With DFT-PBEsol, we obtain for ScAlB4 (Pmmm) a longitudinal speed of sound in a polycrystal of 10.72 km/s, a transverse speed of sound in a polycrystal of 6.567 km/s and an elastic Debye temperature of 1035 K.

Calculations on Fr2MoCuI6 (Fm-3m) with DFT-HSE06 (remark: not the ground state) yield a theoretical band gap of 1.44 eV.

Calculations on MnRh (Pmma) with PBEsol+DMFT yield a largest lasting moment of a d shell in the paramagnet of 2.427 μB and a largest instantaneous moment of a d shell of 3.011 μB.

With PET-OMAD-S (machine-learned potential), we obtain for BaAg2SiSe4 (I-42m) (under biaxial strain of +0.5% in the (001) plane) a lowest optical phonon at the zone centre (negative if imaginary) of -50.91 cm⁻¹.

With DFT-PBEsol, we obtain for ZnCdSSe (Cm) (under biaxial strain of -1% in the (001) plane) (remark: without LO-TO splitting) a highest zone-center phonon frequency of 302 cm-1.

With TASK, we obtain for CsAgI2 (P4/nmm) (with the lattice vectors of CsAgBr2) a theoretical smallest direct gap of 2.976 eV.

With HISS+SOC, we obtain for AgAu2AsS4 (I-42m) a theoretical band gap of 0.60 eV.

Calculations on Bi4SeTe5 (R-3m) (+1.6% axial strain along [1-100] at fixed cross-section) with r2SCAN+rVV10 yield a lowest optical phonon at the zone centre (negative if imaginary) of 13.36 cm⁻¹.

Calculations on ScTi2TaO8 (I-4m2) with PET-OMat-S+D3(BJ) (machine-learned potential) yield a shear modulus (Hill average) of 25.57 GPa, a Young's modulus (Hill average) of 73.56 GPa, an elastic constant C11 of 293.0 GPa, an elastic constant C12 of 155.6 GPa, an elastic constant C13 of 134.8 GPa and an elastic constant C33 of 356.1 GPa.

With DFT (LDA), we obtain for SrAl2C2 (P-3m1) an elastic constant C13 of 53.55 GPa, an elastic constant C33 of 271.2 GPa, an elastic constant C44 of 105.7 GPa, a Poisson's ratio (Hill average) of 0.169, a longitudinal speed of sound in a polycrystal of 8.271 km/s and a transverse speed of sound in a polycrystal of 5.219 km/s.

With DFT-HSE06, we obtain for PdNiSn2 (P4/mmm) a density of states within about 0.2 eV of the Fermi level of 0.387 states/eV per atom and a mean Fermi velocity of 7.460 10⁵ m/s.

Calculations on PtAl7 (P2/m) with SCAN yield a density of states within about 0.2 eV of the Fermi level of 0.346 states/eV per atom.